Compound, Space group, Theory, Lowest optical phonon at the zone centre (negative if imaginary) [cm⁻¹], Mean electronic relative permittivity, Long-wavelength refractive index (mean over directions)
Na2In2S3Te, C2, PBEsol, 53.72, 5.204, 2.281